Calculated properties

Br4Cs2InK (space group I4/mmm) by DFT-PBEsol (remark: doubtful: the cell and its end members may not have kept one structure) -> mixing energy relative to K3InBr4 and Cs3InBr4 in the I4/mmm structure 23.97 meV atom⁻¹